{"formula": "Pd2HgIn", "sg": "Fm-3m, #225", "xc": "DFT-r2SCAN", "mismatch between the occupied Pd d states and those of Cu [eV]": 0.06}
{"formula": "Pd2PbBi", "sg": "Cmc2_1, #36", "xc": "DFT-r2SCAN", "mismatch between the occupied Pd d states and those of Cu [eV]": 0.25}